With PBEsol, we obtain for ScIn2GaN4 [Cm] (-1.5% biaxial strain in the (001) plane, other dimensions held) a mean distance to the closest neighbouring atom of 2.017 Å, a shortest center-to-vertex distance in the Sc coordination polyhedron of 2.035 Å and a d_max from Sc to its first coordination shell of 2.113 Å.
With PBE, we obtain for a 2D sheet of Hf₃Se₅Te (uniaxial ε = -0.8% along the shortest lattice translation) a mean distance to the closest neighbouring atom of 2.701 Å, a separation of the outermost nuclei along the surface normal of 3.421 Å, a shortest center-to-vertex distance in the Se coordination polyhedron of 2.672 Å, a d_max from Se to its first coordination shell of 2.685 Å and an in-plane transverse strain of 0.161 %.
Calculations on NaLa₂FeO₆ [R3̄, #148] (under biaxial strain of +2% in the (112̄0) plane, other dimensions fixed) with PBEsol yield a mean distance to the closest neighbouring atom of 1.999 Å, a shortest center-to-vertex distance in the Na coordination polyhedron of 2.242 Å and a d_max from Na to its first coordination shell of 2.272 Å.
Calculations on Cs₂HgBr₄ [P2₁, #4] (cell parameters taken from Cs₂HgI₄) with PBEsol yield a mean distance to the closest neighbouring atom of 2.930 Å and a d_avg (Br site to first-shell neighbours) of 2.642 Å.
Calculations on ZrTaNbN₃ [C2/m, #12] with PBE (remark: doubtful: the cells may differ in a second way, such as a distortion that only some of them made, so their differences needn't come from the stated change) yield a mean distance to the closest neighbouring atom of 2.205 Å.
Calculations on BaPbTi₂O₆ [P4/mmm, #123] (cell parameters taken from BaPbZr₂O₆) with r2SCAN yield a mean distance to the closest neighbouring atom of 2.251 Å and a ⟨d⟩ from the Ti site to its 6 NNs of 2.092 Å.
Calculations on Ba₂SnTiO₆ [R3̄m, #166] (cell parameters taken from Pb₂SnTiO₆) with PBE yield a mean distance to the closest neighbouring atom of 2.172 Å and a ⟨d⟩ from the Ba site to its 3 NNs of 2.872 Å.
With PBEsol, we obtain for K3NaCr2O8 [P-3m1] (+3% uniaxial strain along [0001], other dimensions held) a mean distance to the closest neighbouring atom of 1.932 Å, a shortest center-to-vertex distance in the K coordination polyhedron of 2.639 Å and a d_max from K to its first coordination shell of 2.946 Å.
Calculations on a 2D sheet of NbTe₂ (cell parameters taken from MoTe₂) with PBE yield a mean distance to the closest neighbouring atom of 2.799 Å, a separation of the outermost nuclei along the surface normal of 3.820 Å and a ⟨d⟩ from the Nb site to its 6 NNs of 2.799 Å.
Calculations on ordered Mg₀.₅Cd₀.₅O [P3m1, #156] (cell parameters taken from MgZnO₂) with r2SCAN yield a mean distance to the closest neighbouring atom of 1.914 Å and a ⟨d⟩ from the Cd site to its 4 NNs of 2.064 Å.
Calculations on InAlPAs [Pm, #6] (cell parameters taken from InAlPSb) with LDA yield a mean distance to the closest neighbouring atom of 2.523 Å and a ⟨d⟩ from the As site to its 4 NNs of 2.610 Å.
With r2SCAN, we obtain for HfWO₅ [Pm, #6] (+2.4% shear deformation between [010] and [001]) a mean distance to the closest neighbouring atom of 1.889 Å, a shortest center-to-vertex distance in the O coordination polyhedron of 1.758 Å and a d_max from O to its first coordination shell of 2.113 Å.
Calculations on Rb₄FeSbCl₁₂ [P4/mmm, #123] (under biaxial strain of -3% in the (001) plane, other dimensions fixed) with PBE yield a mean distance to the closest neighbouring atom of 2.627 Å, a shortest center-to-vertex distance in the Cl coordination polyhedron of 2.390 Å and a d_max from Cl to its first coordination shell of 2.438 Å.
Calculations on InGaSe2 [R3m] (-2.4% biaxial strain in the (0001) plane, other dimensions held) with PBE+D3(BJ) yield a mean distance to the closest neighbouring atom of 2.547 Å, a shortest center-to-vertex distance in the In coordination polyhedron of 2.609 Å and a d_max from In to its first coordination shell of 2.612 Å.
Calculations on ordered Ge₀.₅Si₁.₅C₃ [Cm, #8] (under biaxial strain of +2% in the (001) plane, other dimensions fixed) with PBE yield a mean distance to the closest neighbouring atom of 1.740 Å, a shortest center-to-vertex distance in the Ge coordination polyhedron of 2.274 Å and a d_max from Ge to its first coordination shell of 2.450 Å.
With rev-vdW-DF2, we obtain for ZnSnO₃ [R3m, #160] (under biaxial strain of +2.4% in the (0001) plane, other dimensions fixed) a mean distance to the closest neighbouring atom of 2.086 Å, a shortest center-to-vertex distance in the O coordination polyhedron of 2.071 Å and a d_max from O to its first coordination shell of 2.307 Å.